manganese hexafluorozirconate (space group Imma)
functional: r²SCAN
magnetic moment per atom: 0.00 μB/atom